Calculated properties

| Formula | Space group | Case | Functional | Result |
|---|---|---|---|---|
| AuRuLa2N | P4/mmm | 99Ru Mössbauer spectrum | DFT (r2SCAN) | Ru Mössbauer shift δ (w.r.t. Ru metal) -0.04 mm/s; signed quadrupole coupling constant (QCC) of Ru -1.43 mm/s; electric field gradient (EFG) Vzz at ruthenium nuclei -18.4 ×10²¹ V/m²; η of the EFG at Ru 0.00 |
| RuCs3O3 | Cmcm | 99Ru Mössbauer spectrum | r2SCAN+rVV10 | Ru Mössbauer shift δ (w.r.t. Ru metal) 0.22 mm/s; signed quadrupole coupling constant (QCC) of Ru -1.49 mm/s; electric field gradient (EFG) Vzz at ruthenium nuclei -19.2 ×10²¹ V/m²; η of the EFG at Ru 0.41 |
| IrRuNi | Imm2 | 99Ru Mössbauer spectrum | DFT (r2SCAN) | Ru Mössbauer shift δ (w.r.t. Ru metal) -0.05 mm/s; signed quadrupole coupling constant (QCC) of Ru -0.17 mm/s; electric field gradient (EFG) Vzz at ruthenium nuclei -2.14 ×10²¹ V/m²; η of the EFG at Ru 0.61 |
| GaRuLa4 | C2/c | 99Ru Mössbauer spectrum | DFT (r2SCAN) | Ru Mössbauer shift δ (w.r.t. Ru metal) 0.14 mm/s; signed quadrupole coupling constant (QCC) of Ru 1.16 mm/s; electric field gradient (EFG) Vzz at ruthenium nuclei 14.9 ×10²¹ V/m²; η of the EFG at Ru 0.13 |
| HgRuTh | Cmcm | 99Ru Mössbauer spectrum | DFT (r2SCAN) | Ru Mössbauer shift δ (w.r.t. Ru metal) -0.13 mm/s; signed quadrupole coupling constant (QCC) of Ru -0.92 mm/s; electric field gradient (EFG) Vzz at ruthenium nuclei -11.9 ×10²¹ V/m²; η of the EFG at Ru 0.26 |
| AuRuLa2C | P4/mmm | 99Ru Mössbauer spectrum | DFT (r2SCAN) | Ru Mössbauer shift δ (w.r.t. Ru metal) 0.03 mm/s; signed quadrupole coupling constant (QCC) of Ru -2.36 mm/s; electric field gradient (EFG) Vzz at ruthenium nuclei -30.5 ×10²¹ V/m²; η of the EFG at Ru 0.00 |
| RuLa5Te2 | Pbam | 99Ru Mössbauer spectrum | r2SCAN+rVV10 | Ru Mössbauer shift δ (w.r.t. Ru metal) 0.28 mm/s; signed quadrupole coupling constant (QCC) of Ru 1.22 mm/s; electric field gradient (EFG) Vzz at ruthenium nuclei 15.8 ×10²¹ V/m²; η of the EFG at Ru 0.14 |
| RuK4O4 | I4/m | 99Ru Mössbauer spectrum | DFT (r2SCAN) | Ru Mössbauer shift δ (w.r.t. Ru metal) 0.36 mm/s; signed quadrupole coupling constant (QCC) of Ru 0.06 mm/s; electric field gradient (EFG) Vzz at ruthenium nuclei 0.72 ×10²¹ V/m²; η of the EFG at Ru 0.00 |
| Ga3Ru2Mg3 | P-62m | 99Ru Mössbauer spectrum | DFT (r2SCAN) | Ru Mössbauer shift δ (w.r.t. Ru metal) -0.53 mm/s; signed quadrupole coupling constant (QCC) of Ru -0.28 mm/s; electric field gradient (EFG) Vzz at ruthenium nuclei -3.58 ×10²¹ V/m²; η of the EFG at Ru 0.00 |
| IrRu2YC | P4/mmm | 99Ru Mössbauer spectrum | DFT (r2SCAN) | Ru Mössbauer shift δ (w.r.t. Ru metal) -0.42 mm/s; signed quadrupole coupling constant (QCC) of Ru 0.21 mm/s; electric field gradient (EFG) Vzz at ruthenium nuclei 2.70 ×10²¹ V/m²; η of the EFG at Ru 0.44 |
| RuNi4Ca2Ge3 | P-4m2 | 99Ru Mössbauer spectrum | DFT (r2SCAN) | Ru Mössbauer shift δ (w.r.t. Ru metal) -0.16 mm/s; signed quadrupole coupling constant (QCC) of Ru -0.16 mm/s; electric field gradient (EFG) Vzz at ruthenium nuclei -2.10 ×10²¹ V/m²; η of the EFG at Ru 0.00 |
| RuCrSb6 | C2/m | 99Ru Mössbauer spectrum | r2SCAN+rVV10 | Ru Mössbauer shift δ (w.r.t. Ru metal) -0.47 mm/s; signed quadrupole coupling constant (QCC) of Ru 0.19 mm/s; electric field gradient (EFG) Vzz at ruthenium nuclei 2.48 ×10²¹ V/m²; η of the EFG at Ru 0.21 |
| V2RuTe6 | C2/c | 99Ru Mössbauer spectrum | r2SCAN+rVV10 | Ru Mössbauer shift δ (w.r.t. Ru metal) -0.62 mm/s; signed quadrupole coupling constant (QCC) of Ru 0.43 mm/s; electric field gradient (EFG) Vzz at ruthenium nuclei 5.52 ×10²¹ V/m²; η of the EFG at Ru 0.83 |
| RuCoLaB2 | I-4m2 | 99Ru Mössbauer spectrum | DFT (r2SCAN) | Ru Mössbauer shift δ (w.r.t. Ru metal) 0.07 mm/s; signed quadrupole coupling constant (QCC) of Ru 1.12 mm/s; electric field gradient (EFG) Vzz at ruthenium nuclei 14.5 ×10²¹ V/m²; η of the EFG at Ru 0.00 |
| ZnRuCoV | F-43m | 99Ru Mössbauer spectrum | DFT (r2SCAN) | Ru Mössbauer shift δ (w.r.t. Ru metal) -0.13 mm/s; signed quadrupole coupling constant (QCC) of Ru 0.01 mm/s; electric field gradient (EFG) Vzz at ruthenium nuclei 0.065 ×10²¹ V/m²; η of the EFG at Ru 0.00 |
| RuMn2Sr6O12 | C2/m | 99Ru Mössbauer spectrum | DFT (r2SCAN) | Ru Mössbauer shift δ (w.r.t. Ru metal) 0.06 mm/s; signed quadrupole coupling constant (QCC) of Ru 0.04 mm/s; electric field gradient (EFG) Vzz at ruthenium nuclei 0.49 ×10²¹ V/m²; η of the EFG at Ru 0.15 |
| RuNiZr4 | I422 | 99Ru Mössbauer spectrum | DFT (r2SCAN) | Ru Mössbauer shift δ (w.r.t. Ru metal) 0.37 mm/s; signed quadrupole coupling constant (QCC) of Ru -0.69 mm/s; electric field gradient (EFG) Vzz at ruthenium nuclei -8.92 ×10²¹ V/m²; η of the EFG at Ru 0.00 |
| RuRb2Cs2O4 | C2/m | 99Ru Mössbauer spectrum | DFT (r2SCAN) | Ru Mössbauer shift δ (w.r.t. Ru metal) 0.36 mm/s; signed quadrupole coupling constant (QCC) of Ru 0.06 mm/s; electric field gradient (EFG) Vzz at ruthenium nuclei 0.78 ×10²¹ V/m²; η of the EFG at Ru 0.32 |
| PdRh2RuLa8 | P2/m | 99Ru Mössbauer spectrum | DFT (r2SCAN) | Ru Mössbauer shift δ (w.r.t. Ru metal) 0.44 mm/s; signed quadrupole coupling constant (QCC) of Ru -0.39 mm/s; electric field gradient (EFG) Vzz at ruthenium nuclei -5.03 ×10²¹ V/m²; η of the EFG at Ru 0.42 |
| RuV3 | Fm-3m | 99Ru Mössbauer spectrum | DFT (r2SCAN) | Ru Mössbauer shift δ (w.r.t. Ru metal) 0.30 mm/s; signed quadrupole coupling constant (QCC) of Ru 0.00 mm/s |
| PdRu2Y3 | P4/mmm | 99Ru Mössbauer spectrum | DFT (r2SCAN) | Ru Mössbauer shift δ (w.r.t. Ru metal) -0.18 mm/s; signed quadrupole coupling constant (QCC) of Ru 0.12 mm/s; electric field gradient (EFG) Vzz at ruthenium nuclei 1.49 ×10²¹ V/m²; η of the EFG at Ru 0.00 |
| RuMnNa2O6 | P21/c | 99Ru Mössbauer spectrum | DFT (r2SCAN) | Ru Mössbauer shift δ (w.r.t. Ru metal) 0.24 mm/s; signed quadrupole coupling constant (QCC) of Ru 0.08 mm/s; electric field gradient (EFG) Vzz at ruthenium nuclei 1.07 ×10²¹ V/m²; η of the EFG at Ru 0.29 |
| IrRu2LaB2 | Cmmm | 99Ru Mössbauer spectrum | DFT (r2SCAN) | Ru Mössbauer shift δ (w.r.t. Ru metal) -0.24 mm/s; signed quadrupole coupling constant (QCC) of Ru 0.45 mm/s; electric field gradient (EFG) Vzz at ruthenium nuclei 5.75 ×10²¹ V/m²; η of the EFG at Ru 0.39 |
| KNiRuCl6 | P312 | 99Ru Mössbauer spectrum | r2SCAN+rVV10 | Ru Mössbauer shift δ (w.r.t. Ru metal) -0.64 mm/s; signed quadrupole coupling constant (QCC) of Ru -1.54 mm/s; electric field gradient (EFG) Vzz at ruthenium nuclei -19.9 ×10²¹ V/m²; η of the EFG at Ru 0.24 |
| Fe4RuAl5 | P4/mmm | 99Ru Mössbauer spectrum | DFT (r2SCAN) | Ru Mössbauer shift δ (w.r.t. Ru metal) -0.41 mm/s; signed quadrupole coupling constant (QCC) of Ru 0.36 mm/s; electric field gradient (EFG) Vzz at ruthenium nuclei 4.70 ×10²¹ V/m²; η of the EFG at Ru 0.76 |
| RuNb2Zr2 | I4/mmm | 99Ru Mössbauer spectrum | DFT (r2SCAN) | Ru Mössbauer shift δ (w.r.t. Ru metal) -0.07 mm/s; signed quadrupole coupling constant (QCC) of Ru -0.35 mm/s; electric field gradient (EFG) Vzz at ruthenium nuclei -4.51 ×10²¹ V/m²; η of the EFG at Ru 0.00 |
| Cu2RuTa | I4/mmm | 99Ru Mössbauer spectrum | DFT (r2SCAN) | Ru Mössbauer shift δ (w.r.t. Ru metal) -0.08 mm/s; signed quadrupole coupling constant (QCC) of Ru -0.95 mm/s; electric field gradient (EFG) Vzz at ruthenium nuclei -12.3 ×10²¹ V/m²; η of the EFG at Ru 0.00 |
| Ir3RuTh2Si4 | P-4m2 | 99Ru Mössbauer spectrum | DFT (r2SCAN) | Ru Mössbauer shift δ (w.r.t. Ru metal) -0.31 mm/s; signed quadrupole coupling constant (QCC) of Ru 0.29 mm/s; electric field gradient (EFG) Vzz at ruthenium nuclei 3.78 ×10²¹ V/m²; η of the EFG at Ru 0.00 |
| RuCo2Mo | P4/mmm | 99Ru Mössbauer spectrum | DFT (r2SCAN) | Ru Mössbauer shift δ (w.r.t. Ru metal) 0.09 mm/s; signed quadrupole coupling constant (QCC) of Ru -0.04 mm/s; electric field gradient (EFG) Vzz at ruthenium nuclei -0.52 ×10²¹ V/m²; η of the EFG at Ru 0.00 |
| ScHfRu2 | Fm-3m | 99Ru Mössbauer spectrum | DFT (r2SCAN) | Ru Mössbauer shift δ (w.r.t. Ru metal) -0.10 mm/s; signed quadrupole coupling constant (QCC) of Ru 0.00 mm/s |
| Ga4Rh2RuLa | R-3m | 99Ru Mössbauer spectrum | DFT (r2SCAN) | Ru Mössbauer shift δ (w.r.t. Ru metal) -0.66 mm/s; signed quadrupole coupling constant (QCC) of Ru -0.23 mm/s; electric field gradient (EFG) Vzz at ruthenium nuclei -3.00 ×10²¹ V/m²; η of the EFG at Ru 0.00 |
| RuTa4 | I4/m | 99Ru Mössbauer spectrum | DFT (r2SCAN) | Ru Mössbauer shift δ (w.r.t. Ru metal) 0.00 mm/s; signed quadrupole coupling constant (QCC) of Ru 0.44 mm/s; electric field gradient (EFG) Vzz at ruthenium nuclei 5.69 ×10²¹ V/m²; η of the EFG at Ru 0.00 |